{"compound": "Si(100)-(2×1) passivated with one H per dimer atom (two per dimer)", "system": "etch step (*Si)2(*SiH)SiH + H2O2(g) → (*Si)2SiH(OH) + *SiH(OH) (H2O2 breaking the Si-Si dimer bond), surface area of 1.18 nm² per cell", "method": "RPBE//r2SCAN+rVV10", "remark": "not checked against measurements", "adsorption energy of the reactant in the initial state, negative when bound [eV]": 0.11, "ΔE (separated reactants → product, best site) [eV]": -4.32}